At the r2SCAN level, a small electron polaron in beta-TaON (remark: no self-trapped carrier was found) shows an energy gain of the trapped state over the delocalized state of 0.00 eV.

At the r2SCAN level, the (10-1) surface of Ag2Cr2O7 (P-1) (ending in O over O and CrO) shows an E_surf of 0.25 J/m2.

At the r2SCAN level, an YScO3(10-11) slab (R-3, no. 148) (terminated by O over Sc) shows an occupied surface-state level above the bulk VBM of 0.23 eV, a depth of empty surface states below the conduction band minimum of 0.26 eV and a direction-averaged surface stress (tensile positive) of -1.0 N/m.

At the r2SCAN level, a bcc Rb(211) slab (terminated by Rb over Rb) shows an outward relaxation of surface Rb atoms relative to the slab center of -0.15 Å.